ZrCuGaGe (P4/nmm), V_{Ge}[0] center, 32-atom supercell, elemental reference states
functional: DFT-LDA
remark: doubtful: it includes the strain energy of another functional's geometry
formation energy: 2.97 eV

(010)-oriented Sc₂IrCoGa₄ surface (Amm2), thickness t = 4.1 Å
functional: DFT (PBEsol)
work function φ: 4.30 eV

(110)-oriented MgTiIrAl surface (F-43m), thickness t = 13.1 Å
functional: DFT (r2SCAN)
work function φ: 4.11 eV

In2Ga8P5Sb5 (Cm), Pb substituting for In (next to 2 P and 2 Sb), 1 in 4
functional: DFT (PBEsol)
theoretical HOMO-LUMO gap: 0.000 eV

Mg₂Ag₃Cd₃ (P-6m2), Ag_{Mg}[0] center (site 2 of 2), 24-atom supercell, elemental reference states
functional: r2SCAN+D3(BJ)
remark: doubtful: it includes the strain energy of another functional's geometry
formation energy: 0.40 eV

(110)-oriented TaPt surface (P4/nmm), thickness t = 9.4 Å
functional: hybrid DFT (HSE06)
remark: doubtful: it includes the strain energy of another functional's geometry
γ_surf: 2.28 J m-2

ordered Ba₅As₁.₅P₁.₅ (Amm2)
functional: DFT (r2SCAN)
formation enthalpy: -1.19 eV/atom

ordered In₀.₂₅Ga₀.₇₅Sb (R3m), V_{In}[0] center (site 2 of 2), 48-atom supercell, elemental reference states
functional: DFT-LDA
remark: doubtful: it includes the strain energy of another functional's geometry
formation energy: 1.85 eV

MgHf₂O₅ (Cmcm)
functional: DFT (PBEsol)
mean atomic volume: 13.1 Å³/atom

NbW2MoS8 (Pmm2), neutral S vacancy (site 3 of 4), 24-atom cell
functional: r2SCAN+D3(BJ)
average DOS within approximately ±0.4 eV of the Fermi level: 0.168 states/eV per atom

(100)-oriented Y₂CuTe surface (Cmcm), thickness t = 8.1 Å
functional: hybrid DFT (HSE06)
average DOS within approximately ±0.2 eV of the Fermi level: 0.725 states/eV per atom

HgZn₂S₂Se (P3m1), Tl_{Hg} center, site fraction 1/4
functional: RS-DDH
theoretical widest band gap in the vicinity of the Fermi level: 0.506 eV
theoretical HOMO-LUMO gap: 0.000 eV

Ta4RhCo (P4/mcc), (101) surface, 5.8 Å film
functional: DFT (PBEsol)
theoretical bandgap: 0.00 eV

Li₄Ba₃Bi₄ (C2/m), V_{Bi}[0] center (6-fold site), 33 atoms per supercell
functional: DFT (r2SCAN)
average DOS within approximately ±0.4 eV of the Fermi level: 0.151 states/eV per atom

double perovskite LiLa₂SbO₆
functional: M06-HF
theoretical widest band gap in the vicinity of the Fermi level: 13.27 eV
theoretical HOMO-LUMO gap: 13.27 eV

YScHf₂P₄ (P2/m), Sb_{P} center (next to 3 Hf, 1 Sc and 2 Y), site fraction 1/16
functional: DFT (PBEsol)
ΔE_sub: 2.07 eV

(11-20)-oriented Be₂Hf surface (P6/mmm), thickness t = 9.4 Å
functional: DFT (PBEsol)
average DOS within approximately ±0.2 eV of the Fermi level: 0.961 states/eV per atom

(010)-oriented NbTi₅C₆ surface (C2/m), thickness t = 9.2 Å
functional: PET-OMat-S (machine-learned potential)
γ_surf: 3.30 J m-2

pyrite-type ZnSe₂
functional: MACE-MPA-0 (machine-learned potential)
mean atomic volume: 21.9 Å³/atom

BeTlCl3 (C2/m), (110) surface, 20.4 Å film
functional: PET-OMat-S (machine-learned potential)
γ_surf: 0.07 J m-2

LaScTiIr2 (I-4m2), (100) surface, 8.5 Å film
functional: vdW-DF
work function φ: 2.70 eV

MgCN2 (R-3m), Na substituting for Mg, 1 in 16
functional: DFT (PBEsol)
ΔE_sub: 2.82 eV

(100)-oriented IrB surface (P4/nmm), thickness t = 8.5 Å
functional: r2SCAN+SOC
γ_surf: 2.45 J m-2

(10-10)-oriented Ca₃PdIn₃Sn₂ surface (P-62m), thickness t = 13.1 Å
functional: HSE03
theoretical bandgap: 0.00 eV

(100)-oriented marcasite-type OsTe₂ surface, thickness t = 10.5 Å
functional: hybrid DFT (HSE06)
theoretical bandgap: 0.00 eV

(11-20)-oriented VCo₂Si₃ surface (R3m), thickness t = 5.6 Å
functional: hybrid DFT (HSE06)
remark: doubtful: it includes the strain energy of another functional's geometry
γ_surf: 2.31 J m-2

La₉Co₂Sn₃ (P-3m1), V_{La}[0] center (14-fold site), 28-atom supercell, elemental reference states
functional: SG4
remark: doubtful: it includes the strain energy of another functional's geometry
formation energy: 2.48 eV

Ni2Cu7 (P-31m), (10-10) surface, 11.2 Å film
functional: DFT (PBEsol)
work function φ: 4.61 eV

PbCdSn2Se3S (Cm)
functional: PET-MAD-S 1.6 (machine-learned potential)
remark: doubtful: the cell and its end members may not have kept one structure
mixing energy relative to PbCdSn₂Se₄ and PbCdSn₂S₄ in the C2/m structure: 2.576 meV/atom

BaAgBiTe3 (P21/m), (010) surface, 9.0 Å film
functional: r2SCAN+rVV10
ionization potential (IP): 4.84 eV

(110)-oriented Sc₄Ru₃Si surface (P4/mmm), thickness t = 9.1 Å
functional: hybrid DFT (HSE06)
remark: doubtful: it includes the strain energy of another functional's geometry
γ_surf: 1.96 J m-2

Mg₂Pd (I4/mcm)
functional: hybrid DFT (HSE06)
remark: doubtful: it includes the strain energy of another functional's geometry
formation enthalpy: -0.63 eV/atom